DFT results

Crystal	Symmetry	System	Method	Remark	Surface energy σ [J m⁻²]	expt.
MnP-type PdSi (010) surface	-	3.5 Å thick	DFT (r2SCAN)	doubtful: it includes the strain energy of another functional's geometry	1.44	-
Pd2HgCoO4 (100) surface	C2/m, no. 12	11.8 Å thick	DFT (LDA)	-	2.00	-
LaRu2P2 (101) surface	I4/mmm, no. 139	3.8 Å thick	DFT (r2SCAN)	doubtful: it includes the strain energy of another functional's geometry	1.63	-
CsCl-type MgPd (110) surface	-	6.8 Å thick	LDA (VWN)	doubtful: it includes the strain energy of another functional's geometry	1.36	-
Hf4CN (100) surface	Cmmm, no. 65	7.6 Å thick	DFT (LDA)	-	2.88	-
B2 AuMg (110) surface	Pm-3m, no. 221	4.6 Å thick	optB86b-vdW	doubtful: it includes the strain energy of another functional's geometry	1.04	-
PdAuSn8 (010) surface	C222, no. 21	11.6 Å thick	PET-MAD-S 1.6 (machine-learned potential)	-	0.41	-
TiNb2N3 (010) surface	Cmcm, no. 63	22.9 Å thick	DFT-PBEsol	-	2.42	-
wurtzite AlAs	P63mc	(11-20) surface, 12.0 Å film	PET-MAD-S 1.6 (machine-learned potential)	-	0.77	-
LaGa2 (001) surface	Imma, no. 74	4.2 Å thick	optB86b-vdW	doubtful: it includes the strain energy of another functional's geometry	1.28	-
wurtzite GaAs (11-20) surface	-	4.0 Å thick	MACE-MPA-0 (machine-learned potential)	-	0.51	GaAs (F-43m): surface energy 0.76 J/m² (single crystal, (110) face, double cantilever beam)
ZrTiGe2	Amm2	(010) surface, 3.9 Å film	DFT (LDA)	-	1.95	-